First-principles data

Cr solute in Ru at 450 K | r²SCAN | free energy of segregation to grain boundaries -0.179 eV | segregation energy at the deepest site -0.193 eV | volume added per dissolved atom -0.998 Å³
W in Ni at 700 K | r²SCAN | free energy of segregation to grain boundaries -0.230 eV | segregation energy at the deepest site -0.294 eV | volume added per dissolved atom 5.215 Å³
Ta in Cu at 500 K | r²SCAN | free energy of segregation to grain boundaries -0.606 eV | segregation energy at the deepest site -0.716 eV | volume added per dissolved atom 7.861 Å³
N in W at 400 K | r²SCAN | free energy of segregation to grain boundaries -2.917 eV | segregation energy at the deepest site -3.320 eV | volume added per dissolved atom 7.709 Å³
Au solute in Mo at 750 K | r²SCAN | free energy of segregation to grain boundaries -1.237 eV | segregation energy at the deepest site -1.589 eV | volume added per dissolved atom 1.527 Å³
Tc solute in Ni at 650 K | r²SCAN | free energy of segregation to grain boundaries -0.199 eV | segregation energy at the deepest site -0.314 eV | volume added per dissolved atom 4.162 Å³
P solute in Al at 800 K | r²SCAN | free energy of segregation to grain boundaries -0.545 eV | segregation energy at the deepest site -0.778 eV | volume added per dissolved atom -1.708 Å³
Mn solute in Co at 400 K | r²SCAN | free energy of segregation to grain boundaries -0.297 eV | segregation energy at the deepest site -0.523 eV | volume added per dissolved atom 2.549 Å³
Y in Ru at 700 K | r²SCAN | free energy of segregation to grain boundaries -0.913 eV | segregation energy at the deepest site -1.715 eV | volume added per dissolved atom 9.905 Å³
O solute in Mo at 900 K | r²SCAN | free energy of segregation to grain boundaries -2.682 eV | segregation energy at the deepest site -2.830 eV | volume added per dissolved atom 9.731 Å³
Sb solute in Ir at 750 K | r²SCAN | free energy of segregation to grain boundaries -1.021 eV | segregation energy at the deepest site -1.280 eV | volume added per dissolved atom 5.044 Å³
Ru solute in Ni at 750 K | r²SCAN | free energy of segregation to grain boundaries -0.234 eV | segregation energy at the deepest site -0.385 eV | volume added per dissolved atom 4.189 Å³
Li in Rh at 900 K | r²SCAN | free energy of segregation to grain boundaries -0.223 eV | segregation energy at the deepest site -0.276 eV | volume added per dissolved atom -1.896 Å³